DFT results

MnAs (Pnma), (001) surface, 11.9 Å film
functional: PBEsol
work function Φ: 4.7 eV

(0001) Mn₃Sn surface (P6₃/mmc), 8.6 Å film
functional: PBE
average nearest-neighbor distance: 2.562 Å
slab thickness between the outermost nuclei: 7.059 Å
smallest interatomic separation: 2.455 Å

V₅Si₃ (P6₃/mcm)
functional: PBE
density of states within about 0.4 eV of the Fermi energy: 0.951 states/eV per atom
spin polarization around the Fermi energy: 1.14 %
largest on-site spin moment: 0.249 Bohr magnetons

(0 1 0) baddeleyite-type TiO₂ surface (P2₁/c), 7.3 Å film
functional: SevenNet-l3i5 (machine-learned potential)
E_surf: 1.5 J m⁻²
lab value: TiO2 (rutile, P42/mnm): mean surface energy 2.2 J/m² (surface enthalpy)

NbSiAs (P4/nmm)
functional: PBE+SOC
density of states within about 0.2 eV of the Fermi energy: 0.206 states/eV per atom

(0 1 0) FeB₄ surface (Pnnm), 7.9 Å film
functional: PBEsol
remark: doubtful
average nearest-neighbor distance: 1.740 Å
slab thickness between the outermost nuclei: 7.320 Å
smallest interatomic separation: 1.626 Å

AlB2-type HfB2 (P6/mmm)
functional: r²SCAN
density of states within about 0.4 eV of the Fermi energy: 0.085 states/eV per atom

InGaSe2 (P63mc), under -1.5% of biaxial strain in the (0001) plane
functional: revPBE+D3(BJ)
theoretical largest spacing between adjacent energy levels near the Fermi level: 0.826 eV
theoretical electronic gap between occupied and empty levels: 0.826 eV

(1 0 0) Sc₅InN₆ surface (C2/m), 9.5 Å film
functional: PBE
remark: doubtful: it includes the strain energy of another functional's geometry
E_surf: 2.7 J m⁻²

ordered Sn₀.₅Ge₀.₂₅Si₀.₂₅O₂ (Pmmm), V_O× defect (next to 1 Si), 24-atom cell, from the pure elements
functional: MACE-MPA-0 (machine-learned potential)
formation energy: 3.9 eV

(1 1 0) Ru₂FePb surface (Fm3̄m), 11.0 Å film
functional: PBEsol
theoretical energy gap: 0.0 eV

Na4Zn4AsPSb2 (I4mm)
functional: PBEsol
theoretical energy gap: 0.0 eV

R-phase BiFeO₃, Oᵢ× defect, 30-atom cell
functional: PBE
total spin magnetic moment of the cell: 0.000 Bohr magnetons
largest on-site spin moment: 3.497 Bohr magnetons

B1 CdS
functional: PBEsol
remark: doubtful: the gap is so narrow that the bands may be crossed or inverted
theoretical energy gap: 0.1 eV
lab value: CdS (P63mc): band gap 2.41 eV

EuY2Se4 (I-42d), neutral Y vacancy, 28-atom cell
functional: PBE
average outward displacement of the defect's nearest neighbors: 0.120 Å
max. displacement of host atoms: 0.159 Å

ordered HfS₀.₅Se₀.₅Te (P3m1), Cl_S defect, 1 in 4
functional: PBE+D3(BJ)
density of states within about 0.4 eV of the Fermi energy: 0.454 states/eV per atom